Simulation summary

## MgBe3Al4B4 (magnesium beryllium aluminum boride) (space group P-43m), spin polarization neglected
r2SCAN results
bulk modulus: 132 GPa

## Al2Rh2Ru2TiZr (space group P4mm)
r2SCAN results
remark: without scattering by electrons; metallic, and in good metals electrons carry most of the heat; the lattice part leaves out scattering by electrons, so may be too high
lattice thermal conductivity along a at 300 K by the Boltzmann equation in r2SCAN: 17.22 W/(m K)
lattice thermal conductivity along b at 300 K by the Boltzmann equation in r2SCAN: 17.22 W/(m K)
lattice thermal conductivity along c at 300 K by the Boltzmann equation in r2SCAN: 16.48 W/(m K)
mean lattice thermal conductivity with one isotope of each element at 300 K by the Boltzmann equation in r2SCAN: 17.96 W/(m K)
lattice thermal conductivity in its best direction at 300 K by the Boltzmann equation in r2SCAN: 17.22 W/(m K)